r2SCAN+D3(BJ) gives VWS3Se (space group P3m1) (at 2 GPa) a calculated E<sub>g</sub> of 0.00 eV.
HSE06 predicts that orthorhombic CaSc<sub>2</sub>O<sub>4</sub> (calcium scandium oxide) (space group Pnma) has a calculated E<sub>g</sub> of 5.22 eV.